Task: estimate the LAK on r²SCAN geometries result for an O atom (bonded to 1 In, 1 Ga and 2 Zn; 3.08 Å from the defect) at an O vacancy (charge 0; the missing O was bonded to 2 In, 1 Ga and 1 Zn; nearest metals In at 1.8 Å, Zn at 1.9 Å, Ga at 2.2 Å, In at 2.7 Å and Zn at 3.2 Å) in InGaZnO4 (amorphous) (remark: such values missed their lab check; a learned potential made the glass; the sign means little, as η is near 1).
Answer: ¹⁷O quadrupole coupling C_Q (eQV_zz/h) -2.09 MHz

Task: estimate the DFT-HSE06 result for an extra Se atom at an interstitial site inside free-standing Janus monolayer MoSSe in the 2H phase (remark: the same atoms are lower as another defect; such values missed their lab check).
Answer: (+/2+) level relative to the valence band maximum -0.01 eV, (+/2+) level's depth below the conduction band minimum 2.11 eV, vacuum-referenced (+2/+1) charge transition level -6.08 eV, (0/+) level relative to the valence band maximum 0.62 eV, (0/+) level's depth below the conduction band minimum 1.49 eV and vacuum-referenced (+1/0) charge transition level -5.45 eV

Q: What does optB88-vdW on rev-vdW-DF2 geometries give for an ordered monolayer of the phosphonic acid C12H27O3P (R-PO(OH)2 → RPO3H* + ½ H2, R = dodecyl) on pristine Au(111) (4.58 molecules per nm², 1 per cell) (remark: not checked against measurements; without the herringbone reconstruction)?
A: The average reaction energy per adsorbate (uncoated surface and gas as reference, negative = favourable) is -1.91 eV.

Task: estimate the DFT-r2SCAN result for wurtzite-phase ZnO ((0001) film at -1% biaxial strain, uniform polarization reversal through the layered hexagonal structure).
Answer: switched charge density along c divided by two (Ps) 89.2 μC cm⁻²

Task: estimate the DFT-PBEsol result for the tetragonal (P42/nmc) phase of ZrO2 doped with La on 6.25% of cation sites, with 1.56% of the O sites vacant for charge compensation (clamped to the polar phase's (001) plane at -3% biaxial strain, in its own lowest orientation, one quasi-random Zr30La2O63 cell) (remark: the same calculation in r2SCAN+rVV10 missed its lab check; functionals disagree widely).
Answer: mean static relative permittivity at constant strain 44.8, total (electronic + ionic) out-of-plane dielectric constant at fixed strain, with the fourfold axis normal to the film 21.2, ε_min^S (static, smallest principal value) 21.2, second-largest principal static permittivity at constant strain 51.9 and largest principal static relative permittivity ε^S 61.3

Task: estimate the transition-state theory on rev-vdW-DF2//r²SCAN+rVV10 result for the reaction Ru(tmm)(CO)3 → Ru(tmm)(CO)2* + CO* (Ru(tmm)(CO)3 = tricarbonyl(trimethylenemethane)ruthenium) at a full inhibitor layer of ethanethiol (bound by EtSH → C2H5S* + ½ H2; 5.0 per nm²) on bare TiN(100) slab (1.78 nm² cell, gas at 10 Pa) (remark: not checked against measurements; a higher saddle may lie on the way; from a constrained structure, not a true saddle; its electronic state is in doubt; with estimated vibrations).
Answer: log10 of the surface reaction rate constant relative to the adsorbed state, k in s⁻¹, T = 250 °C -7.1

Task: estimate the detailed balance with unit sticking on optB88-vdW//rev-vdW-DF2 result for CH3CCH adsorbed on Ru/Si-terminated CsCl-type RuSi(110) (remark: the same calculation in rev-vdW-DF2 missed its lab check on binding energies).
Answer: log₁₀ of the desorption rate coefficient in s⁻¹ at 200 °C 0.3, log₁₀ of the desorption rate coefficient in s⁻¹ at 300 °C 3.3 and log₁₀ of the desorption rate coefficient in s⁻¹ at 400 °C 5.4

Q: What does DFT-r2SCAN give for substitutional As on the N site in wurtzite GaN (space group P63mc)?
A: The arsenic Bader net charge at a total defect charge of +2 is -0.68 e, the arsenic Bader net charge at a total defect charge of +1 is -0.80 e and the arsenic Bader net charge at a total defect charge of 0 is -1.02 e.

Q: What does ωB97M-V//ωB97X-D3(BJ) give for the reaction VO2(OH)(g) → VO2(g) + OH(g) (remark: not checked against measurements; unsure, as CCSD(T) disagrees)?
A: The D_0 is 4.46 eV.

Task: estimate the LDA on r²SCAN+rVV10 geometries result for a free-standing (111) film of 5 cation layers cut from polar orthorhombic (Pca21) Hf0.5Zr0.5O2 (polar axis c, Hf and Zr in alternate planes, with 1 × (O²⁻ added on the positive face and O²⁻ taken off on the negative face) per 45 Å² cell) (remark: not checked against measurements).
Answer: energy of the parent bulk crystal relative to the bulk monoclinic (P21/c) phase 43.3 meV per cation

Q: What does PBE0-D3(BJ)//ωB97X-D3(BJ) give for the electron-induced cleavage of a free WF5(NH2) molecule into neutral WF5, the NH2⁺ fragment ion and 2 outgoing electrons (remark: not checked against measurements)?
A: The 0 K thermochemical limit for the reaction is 14.41 eV.

Task: estimate the DFT-PBEsol result for the step running along [-12-10] that results from misorientation towards (0001) on the (10-11) surface of Ru (space group P63/mmc) (unreconstructed, terrace ending in a close pair of planes, one layer high, from the vicinal (30-34) surface with terraces 15.6 Å wide, lowest-energy edge termination in PBEsol, whose least coordinated atom is Ru with 7 neighbours, for the Ru atom with 10 neighbours within 3.15 Å).
Answer: outward displacement from the bulk position normal to the vicinal surface 0.02 angstrom, mean bond-length relaxation (d − d_bulk)/d_bulk -0.7 % and centre of gravity of the occupied d states referenced to the Fermi energy -2.95 eV

Task: estimate the RPBE on rescaled r²SCAN geometries result for a freestanding nanowire (growth direction [100], diameter 0.75 nm) of Mo (space group Im-3m) (9 atoms per repeat) (remark: functionals differ widely on its moments).
Answer: largest atomic moment, m_max 0.00 μB

Task: estimate the ωB97X-D3(BJ) result for gaseous PH(NHMe)2⁺ (doublet, cation of: bis(methylamino)phosphine).
Answer: r(P-H) (center to ligand) 1.417 angstrom, minimum P–N distance between central atom and ligand 1.619 angstrom, largest P–N separation between centre and ligand 1.630 angstrom, θ_min(H–P–N) 101 degrees, maximum H–P–N valence angle 114 degrees and angle between two P–N bonds 110 degrees

Q: What does DFT-HSE06 give for C on Si's site next to C on Si's site in β-Si3N4 (space group P63/m) (charge +1, spin 1/2, about Cs symmetry, nucleus: Si with 4 N at 1.73 to 1.79 Å, 1.79 Å from the atom with the most spin) (remark: the isotropic part lacks core polarization)?
A: The weakest principal silicon-29 hyperfine coupling is 33.1 MHz, the middle principal silicon-29 HFC value by magnitude is 34.7 MHz and the largest-magnitude principal value of the ²⁹Si hyperfine tensor is 35.3 MHz.

Q: What does PBEsol at r²SCAN's lattice give for a complex of substitutional Ta on the Hf site and substitutional C on the O site in polar orthorhombic HfO2 (space group Pca21) (charge -1, at a 4-fold site of O, C1 symmetry, local vibrational mode: the only one, mainly a stretch of Ta-C) (remark: its lab check passed, but had no case like this)?
A: The mode frequency (harmonic) is 916 cm⁻¹.